Calculated properties

Formula; System; Method; Remark; Result
ZnO (P63mc) with Mo on 6.25% of the Zn sites (2.6×10²¹ cm⁻³); periodic array of neutral dopants, at the undoped r2SCAN lattice, no spin-orbit coupling; LAK on r2SCAN geometries; not checked against measurements; "calculated mean energy of the majority-spin Mo d level in the gap (above the valence band edge) 1.20 eV; calculated bottom of the majority-spin Mo d level in the gap (above the valence band edge) 1.12 eV; calculated top of the majority-spin Mo d level in the gap (above the valence band edge) 1.31 eV; filling of the majority-spin Mo d level in the gap 100 %; share on Mo of the majority-spin Mo d level in the gap 73 %"
amorphous indium gallium oxide with an atomic In:Ga ratio of 3:1; O atom (bonded to 3 In and 1 Ga at 1.97 to 2.22 Å), quenched sample no. 3, free of defects; r2SCAN with semicore states; "such values missed their lab check; a learned potential made the glass"; C_Q (e²qQ/h) of ¹⁷O -2.89 MHz
amorphous gallium zinc oxide with an atomic Ga:Zn ratio of 1:1; O atom (bonded to 3 Ga at 1.89 to 2.03 Å), quenched sample no. 1, free of defects; LAK on r2SCAN geometries; "such values missed their lab check; a learned potential made the glass"; C_Q (e²qQ/h) of ¹⁷O 5.75 MHz
dissociative electron attachment to gas-phase SbO(OH)₂ forming OH⁻ and SbO(OH); -; PBE0-D3(BJ)//ωB97X-D3(BJ); not checked against measurements; thermochemical threshold at 0 K 0.34 eV
Ru interstitial in a-Ga₂O₃; q = +3, midgap Fermi level, mean over the most stable site in each supercell; PBEsol on r2SCAN geometries; "not checked against measurements; a learned potential made the glass"; "heat of solution relative to bulk Ru 0.28 eV; solution energy relative to a free ruthenium atom -7.49 eV"
W_5 cluster supported on a WSe₂ monolayer; unreacted on the surface; rev-vdW-DF2; the same calculation in r2SCAN+rVV10 missed its lab check; energy of the heaped or upright form less the flat-lying form -2.43 eV
AlN(0001) with 75% F coverage relative to the top-layer Al sites; -; HSE06 ΔSCF on r2SCAN+rVV10 geometries; "its lab check passed, but had no case like this; the slab has an unscreened polarization field; its calibration, in a metal, may not carry over"; interior Al 2p3/2 BE (depth ≈ 5 Å, vs. E_vac, one-point calibration to experiment) 80.06 eV
gaseous MoF5(SH); name: pentafluoro(sulfanyl)molybdenum; r2SCAN-D4//ωB97X-D3(BJ); not checked against measurements; "VIE 10.99 eV; IP_ad (cation rearranges during geometry optimization) 10.38 eV; VEA 2.82 eV; electron affinity (adiabatic) 3.70 eV; vertical detachment energy of the anion 3.93 eV"
clean TiN(100); "reaction [CH3O]* + Mo(NtBu)2(NMe2)2 → NMe2* + [CH3O]Mo(NtBu)2(NMe2) (Mo(NtBu)2(NMe2)2 = bis(tert-butylimido)bis(dimethylamido)molybdenum) at a full inhibitor layer of trimethoxy(propyl)silane (bound by Si(nPr)(OMe)3 → SiC5H13O2* + CH3O*; 1.7 per nm²), less one molecule per cell,, A = 1.78 nm² per cell"; r2SCAN+rVV10; "not checked against measurements; in the adsorbed product the ligand only bridges to the surface"; energy of the adsorbed products relative to the separated reactants -0.51 eV
beta-Ga₂O₃; N incorporated on the O sublattice, charge +2, spin 1/2, on the O site with 3 Ga at a mean 1.91 Å, about C1 symmetry, nucleus: Ga with 3 O at 1.81 to 1.84 Å and 1 N at 1.95 Å, 1.95 Å from the atom with the most spin; PBEsol on HSE06 geometries; -; "CQ(⁶⁹Ga) 18.4 MHz; spin density integrated over the atom's Voronoi cell 0.003 electrons"
WO₂Cl₂ + SiH₄ → W(SiH₃O)(OH)Cl₂ (addition, gas phase); -; ωB97M-V//ωB97X-D3(BJ); -; "κ_Eckart (singlet path, highest TS, 100 °C) 4.1; κ_Eckart (singlet path, highest TS, 200 °C) 2.2; κ_Eckart (singlet path, highest TS, 300 °C) 1.7; κ_Eckart (singlet path, highest TS, 400 °C) 1.4"
bare Cu(111); "reaction [C4H9S]* + AlMe2(OiPr) → Me* + [C4H9S]AlMe(OiPr) (AlMe2(OiPr) = isopropoxodimethylaluminium) at a full inhibitor layer of butanethiol (bound by BuSH → C4H9S* + ½ H2; 6.1 per nm²), less one molecule per cell,, 1.48 nm² cell"; r2SCAN+rVV10; "not checked against measurements; the separated products may be too high"; overall reaction energy, separated reactants to separated products 1.02 eV
gas-phase dissociative electron attachment e⁻ + AsH2(NMe2) → AsH2 + NMe2⁻; -; r2SCAN-D4//ωB97X-D3(BJ); not checked against measurements; thermochemical threshold at 0 K 1.62 eV
rutile TiO2 with 2 Nd for Ti and 1 O vacancy in 8 formula units; lowest arrangement found, stress-free, space group P1, the ideal rutile cell's axes a ≤ b, single domain at 0 K and fixed strain; LDA; "the same calculation in r2SCAN+rVV10 missed its lab check; the rutile cell is partly reconstructed; undoped rutile TiO2 comes out much too soft"; "dielectric constant along c between fields of ±1 MV/cm 30.4; P(1 MV/cm) − P(0) along c in the stiffer sense 2.57 μC/cm²; energy storage density at 1 MV/cm in the stiffer direction along the c axis 1.27 J/cm³; field-induced polarization at 1 MV/cm along c (softer field polarity) 2.64 μC/cm²; energy stored per unit volume at 1 MV/cm with the field along c in the more easily polarised sense 1.32 J/cm³"
cerium-doped Pca2_1 HfO₂ (12.5% of cation sites) with the dopants filling neighbouring cation planes perpendicular to the polar c axis successively; mechanically free Hf₂₈Ce₄O₆₄ cell, single-domain switching, spacer layers turning polar and polar layers nonpolar; r²SCAN; "the same calculation in r2SCAN+rVV10 missed its lab check; another path to the same state is lower; real films switch at far lower fields"; "forward-switching intrinsic Ec, from the steepest gradient of the energy–polarization path 11.0 MV/cm; intrinsic Ec from the steepest slope of the path (backward) 11.0 MV/cm"
polar Pca2₁ phase of Hf₀.₅Zr₀.₅O₂ with 6.25 cat.% Lu and compensating vacancies on 1.56% of O sites; one Hf₁₅Zr₁₅Lu₂O₆₃ quasi-random supercell as a single-domain (001) film, equibiaxial strain of -2%, Voigt axes set with 1 on the long axis and 3 on the polarization vector counted from the fluorite structure; r2SCAN+rVV10; not checked against measurements; "e33 -0.79 C m⁻²; e31 -0.55 C m⁻²; e32 -1.62 C m⁻²; e15 0.02 C m⁻²; e24 0.79 C m⁻²"